Computed values

[r2SCAN] hexagonal VTi4Ge3 [P6322, no. 182]: ΔH_f = -0.71 eV/atom
[r²SCAN+rVV10] Li3Ba3Ag2 [Cmcm]: ΔH_f = -0.10 eV/atom